Simulation summary

formula, space group, method, largest coupling of a longitudinal thickness vibration [%], largest longitudinal piezoelectric stress coefficient [C/m²], "largest transverse coefficient e31,f of a clamped film [C/m²]", "largest harvesting figure e31,f²/ε [GPa]", largest coupling of a shear thickness vibration [%]
NaAlS2, Pna21, r2SCAN+rVV10, 15.1, 0.77, 1.06, 14.6, 25.3